Ni(tmeda) adsorbed on Si-terminated NiSi2(111) (tmeda: tetramethylethylenediamine) was studied in optB88-vdW//rev-vdW-DF2 (remark: the same calculation in rev-vdW-DF2 missed its lab check), where its E_form using solid Ni and CH₄, NH₃ and H₂ gases as references equals 3.78 eV.
Mo(CH3NCH2) adsorbed on Si-terminated Mo5Si3(110) was studied in RPBE//rev-vdW-DF2 (remark: the same calculation in rev-vdW-DF2 missed its lab check), where its E_form using solid Mo and CH₄, NH₃ and H₂ gases as references equals 3.51 eV.
N on O's site in amorphous In-Ga-Zn oxide (In:Ga:Zn = 3:1:2) (at an O site originally bonded to Ga at 1.95 Å, In at 2.08 Å, In at 2.19 Å, In at 2.27 Å, Fermi level at the conduction band minimum, against ½N2 and ½O2) was studied in HISS (remark: a learned potential made the glass; not checked against measurements, and a related check on crystals missed; a single hole may be bound too weakly; one site in one model), where its formation energy in charge state 0 equals 4.64 eV.
Within HSE06 (relaxed in HSE06), N_O in amorphous In-Ga-Zn-O (In:Ga:Zn = 1:1:2) (O site, d(O–Zn) = 1.92, 1.95 Å and d(O–In) = 2.11 Å in the pristine structure, EF = E_CBM, chemical potentials from ½N₂ and ½O₂) (remark: a learned potential made the glass; not checked against measurements, and a related check on crystals missed; one site in one model; includes a lasting rearrangement of the glass) is found to have a formation energy in charge state +1 of 4.87 eV.
Within RPBE//rev-vdW-DF2, CH3CH adsorbed on Mo(321) (remark: the same calculation in rev-vdW-DF2 missed its lab check) is found to have a formation energy relative to CH₄(g) and H₂(g) of 1.72 eV.
amorphous InGaZnO₄ (quenching rate = 3 K/ps) containing one interstitial O₂ molecule (void-adjacent site where it sits as triplet O₂ in charge state 0, neither O bonded to a metal, EF at the CBM, relative to O₂ gas) was studied in DD-PBE0 (remark: a learned potential made the glass; not checked against measurements, and a related check on crystals missed; without dispersion; one site in one model), where its formation energy in charge state 0 equals 0.74 eV, its formation energy in charge state -1 equals -0.08 eV and its formation energy in charge state -2 equals -0.62 eV.
Within rev-vdW-DF2, tmm adsorbed on Al-terminated θ-CuAl2(001) (tmm: trimethylenemethane) (remark: this method missed its lab check) is found to have a formation energy relative to CH₄(g) and H₂(g) of 2.46 eV.
substitutional N on the O site in amorphous In-Zn-O (In:Zn = 5:1) (O position with first-shell In at 2.09, 2.14, 2.19 Å in the undefected host, EF at the CB minimum, (1/2)N₂ and (1/2)O₂ as energy references) was studied in DD-PBE0 (remark: a learned potential made the glass; not checked against measurements, and a related check on crystals missed; a single hole may be bound too weakly; one site in one model), where its formation energy in charge state 0 equals 4.78 eV.
Within HSE, interstitial hydrogen in amorphous indium gallium zinc oxide (In:Ga:Zn = 2:1:2) (mean over 3 sites with 2 Ga around the site, Fermi level at the conduction band minimum, against ½H2) (remark: a learned potential made the glass; not checked against measurements) is found to have a formation energy in charge state -1 (hydride configurations only for charge -1) of 1.63 eV.
interstitial O in amorphous Ga-Zn oxide (Ga:Zn = 1:5) (at a site where it rests at charge 0 as a peroxide ion, with O bonded to Zn at 1.93 Å, Zn at 1.95 Å, and O bonded to Zn at 1.95 Å, Ga at 1.98 Å, Fermi level at the conduction band minimum, against ½O2) was studied in HISS (remark: a learned potential made the glass; not checked against measurements, and a related check on crystals missed; a single hole may be bound too weakly; one site in one model), where its formation energy in charge state -1 equals 0.02 eV.
Within optB88-vdW//rev-vdW-DF2, Mo(H2O)(NH) adsorbed on Mo/N-terminated β-Mo2N(001) (remark: the same calculation in rev-vdW-DF2 missed its lab check) is found to have an E_form using solid Mo and NH₃, H₂O and H₂ gases as references of -0.16 eV.
Within optB88-vdW//rev-vdW-DF2, atomic oxygen adsorbed on rhodium (111) with oxygen preadsorbed at 7.6 atoms/nm² (surface cell area 1.57 nm²) (remark: the same calculation in rev-vdW-DF2 missed its lab check on clean surfaces; the search may have missed a lower arrangement of the layer) is found to have a formation energy relative to H₂O(g) and H₂(g) of 1.02 eV.
Within HSE, interstitial oxygen in amorphous indium gallium zinc oxide (In:Ga:Zn = 1:2:1) (at a site where it rests at charge 0 as a peroxide ion, with O bonded to Zn at 2.00 Å, Zn at 2.03 Å, Zn at 2.14 Å, and O bonded to Ga at 2.03 Å, Fermi level at the conduction band minimum, against ½O2) (remark: a learned potential made the glass; not checked against measurements, and a related check on crystals missed; a single hole may be bound too weakly; one site in one model) is found to have a formation energy in charge state -1 of 0.54 eV.
Within r2SCAN+rVV10//rev-vdW-DF2, CH3N adsorbed on Si-terminated TaSi2(10-12) (remark: the same calculation in rev-vdW-DF2 missed its lab check) is found to have a ΔEf (vs. CH₄(g), NH₃(g), H₂(g)) of -0.11 eV.
Within rev-vdW-DF2, SiH₃SiHSiH₃ on the Si-terminated TiSi₂(111) slab (Strukturbericht C54, initial Ti adatom density 17.6 per nm²) (surface cell area 1.36 nm²) (remark: this method missed its lab check on clean surfaces; an adsorbed state may be short-lived) is found to have a formation energy relative to SiH₄(g) and H₂(g) of -2.73 eV and an E_ads − E_ads(clean surface), positive if weaker of -1.99 eV.
CHC adsorbed on the Ru(0001) surface precovered with 3.9 × 10^14 CO/cm² (surface cell area 1.02 nm²) was studied in optB88-vdW//rev-vdW-DF2 (remark: the same calculation in rev-vdW-DF2 missed its lab check on clean surfaces), where its formation energy relative to CH₄(g) and H₂(g) equals 2.08 eV and its E_ads − E_ads(clean surface), positive if weaker equals 0.11 eV.